Simulation summary

At the PBEsol level, La2AuSb4 (space group P-4m2) shows an electronic density of states near the Fermi level (within about 0.4 eV) of 0.463 states/eV per atom, a Voigt–Reuss–Hill shear modulus of 32.58 GPa, an E_Hill of 84.37 GPa, an elastic stiffness constant C11 of 112.2 GPa, an elastic stiffness constant C12 of 62.97 GPa and an elastic stiffness constant C13 of 47.30 GPa. At the SevenNet-l3i5 (machine-learned potential) level, Y3RhO7 (space group C222_1) shows a compression modulus of 136 GPa. According to PBEsol, a neutral S monovacancy in ordered Cs2S0.5Se0.5 (space group R-3m) (relative to the pure elements, supercell of 24 atoms) has an E_f of 3.76 eV. At the BLYP level, the Mg2TaN3 (110) surface (space group C2/c) (slab thickness = 9.9 Å) (remark: doubtful: it includes the strain energy of another functional's geometry) shows a surface formation energy of 1.27 J m⁻². At the HSE06 level, In substituting for Au (next to 6 Sb) in Au4GeSb3 (space group Pm-3m) (1 in 16) shows an electronic density of states near the Fermi level (within about 0.4 eV) of 0.360 states/eV per atom. At the TM level, the Y2ZnIn (110) surface (space group Fm-3m) (slab thickness = 7.7 Å) (remark: doubtful) shows an electronic density of states near the Fermi level (within about 0.2 eV) of 0.857 states/eV per atom. According to vdW-DF-cx, Ga3AlP2As2 (space group Amm2) has a calculated max. energy gap near EF of 1.197 eV and a calculated occupied-unoccupied gap of 1.197 eV. According to r2SCAN, the (10-11) surface of MgCu6Zn6 (space group P6/mmm) (3.8 Å film) has a surface formation energy of 1.31 J m⁻². According to PBEsol+DMFT, Zr6TiV3Ag2 (space group I4mm) has a maximum long-time d-shell magnetic moment in the paramagnetic phase of 1.212 Bohr magnetons, a max. instantaneous d moment of 2.228 Bohr magnetons and a quasi-particle mass in units of the bare band mass of 1.679. At the r2SCAN-L level, Zr3Mn2Zn (space group P4/mmm) (remark: doubtful: it includes the strain energy of another functional's geometry) shows a ΔHf of -0.12 eV/atom. According to LAK, the zinc-blende beryllium polonide (110) surface (slab thickness = 8.2 Å) has an ionization potential of 4.85 eV. According to MS1, Cd2HgSSe2 (space group Cmc2_1) has a harmonic mean of the directional hole effective masses of 0.208 m₀. At the PET-MAD-S 1.6 (machine-learned potential) level, In substituting for Al in LaYAgAl (space group P4mm) (1 in 8) shows a substitution energy E_sub of -0.34 eV. At the HSE06 level, the Pd4AuIn (010) surface (space group C2/m) (slab thickness = 5.9 Å) shows a workfunction of 4.72 eV. At the PBEsol level, the Sc3NiZn2 (110) surface (space group P4/mmm) (slab thickness = 4.6 Å) shows a surface formation energy of 1.43 J m⁻². At the PBEsol level, a Lu dopant on a Sc site in LiScAuAl (space group F-43m) (1 out of 8) shows a substitution energy E_sub of 0.24 eV. According to HSE06+D3(BJ), Sb2AsS2 (space group C2/m) has a calculated max. energy gap near EF of 0.387 eV and a calculated occupied-unoccupied gap of 0.387 eV. At the PBEsol level, MgLaSc2Pd4 (space group R-3m) shows an electronic density of states near the Fermi level (within about 0.2 eV) of 0.668 states/eV per atom, a Voigt–Reuss–Hill shear modulus of 27.19 GPa, an E_Hill of 73.64 GPa, an elastic stiffness constant C11 of 142.6 GPa, an elastic stiffness constant C12 of 80.53 GPa and an elastic stiffness constant C13 of 71.10 GPa. According to mBEEF, the Pd5Se2 (001) surface (space group C2/c) (slab thickness = 8.2 Å) has an electronic density of states near the Fermi level (within about 0.2 eV) of 0.576 states/eV per atom. According to SevenNet-0 (machine-learned potential), CaGaBSnO6 (space group R3) has a compression modulus of 96 GPa. According to HISS, the Rh3Al4 (10-11) surface (space group R-3m) (slab thickness = 10.7 Å) has a calculated energy band gap of 0.00 eV. According to r2SCAN+rVV10, a Pd dopant on a Mn site in Cu2Sb-type manganese aluminum germanide (1 out of 8) has an electronic density of states near the Fermi level (within about 0.4 eV) of 0.373 states/eV per atom, a degree of spin polarisation around EF of 12.90 %, a total magnetic moment per cell of 17.93 Bohr magnetons and a largest local magnetic moment (spin contribution) of 2.950 Bohr magnetons. According to PBEsol, Sc2Cu4Al5Ga (space group Cmmm) has a longitudinal wave velocity of the polycrystalline aggregate of 6.520 km/s, a S-wave velocity of the polycrystalline material of 3.902 km/s and a Debye temperature from elastic wave velocities of 517.2 K. According to PBEsol, BaAl4O7 (space group P6_3/m) has a direction-averaged optical dielectric constant of 3.256, a static refractive index n(0) averaged over directions of 1.805 and a birefringence (ne − no) of 0.043. At the TM level, an atomically thin sheet of FGT (Fe3GeTe2) (space group P6_3/mmc) (1 monolayer) shows a workfunction of 4.26 eV. According to HSEsol, Ni5Pd3B4 (space group Cm) has an electronic density of states near the Fermi level (within about 0.4 eV) of 0.291 states/eV per atom. At the LDA level, the K2CdSnS4 (100) surface (space group C2) (slab thickness = 14.2 Å) shows a calculated energy band gap of 1.68 eV. Experiment gives bulk K2CdSnS4 (monoclinic) a band gap of 2.2 eV. At the TPSS level, SrMg4Ge3 (space group P4/mmm) shows an electronic density of states near the Fermi level (within about 0.4 eV) of 0.192 states/eV per atom. At the r2SCAN level, Li5CuO4 (space group P-1) shows a harmonic mean of the directional hole effective masses of 2.380 m₀. At the HSE06 level, V substituting for Sn in LiNbO3-type ZnSnO3 (space group R3c) (1 in 8) shows a calculated occupied-unoccupied gap of 2.694 eV, a total magnetic moment per cell of 1 Bohr magnetons and a largest local magnetic moment (spin contribution) of 0.991 Bohr magnetons. According to r2SCAN+SOC, Hf5CN4 (space group I4/mmm) (remark: doubtful: it includes the strain energy of another functional's geometry) has a ΔHf of -1.76 eV/atom. According to M05-2X, Cr2Ag2SbS6 (space group C2/m) has a calculated energy band gap of 2.38 eV.